Calculated properties

revTPSS gives Ni3TaGeSi3 (No. 6) a theoretical band gap of 0.0 eV.
GGA-PBEsol gives Al3In2P5 (No. 44) (+1% equibiaxial strain in (100)) a total energy per atom referenced to zero strain of 2.146 meV per atom and an average in-plane stress (tensile positive) of 1.534 GPa.